Sr2NiPdIn2 (space group Pmn21) by HSE06 (remark: doubtful: it includes the strain energy of another functional's geometry) => energy of mixing from SrPdIn and SrNiIn in the Pnma structure 1.605 meV/atom